Calculated properties

H/Si(100)-(2×1) with one H at each end of every dimer, reaction Si-H* + AlMe3 → Si-Me* + AlHMe2 (ligand's swap with surface hydrogen), calculated in a cell of 1.18 square nanometers
functional: r²SCAN+rVV10
d(Si–C) of the new bond in the product: 1.90 Å

amorphous SiO2 with 4.1 F per nm², etch step (*O)3SiF + CF2(g) → (*O)2SiF-CF2-*O (CF2 inserting into the Si-O back bond), at a site with one Si that starts bonded to F at 1.56, O at 1.61, O at 1.62 and O at 1.64 Å, whose 1.62 Å bond breaks, 1.45 nm² cell
functional: r²SCAN+rVV10
remark: one patch of a glass that a learned potential made; one site of one small amorphous model; the surface is metastable, as it has a lower form
d(Si–C) of the new bond in the product: 1.93 Å
d(O–C) of the new bond in the product: 1.38 Å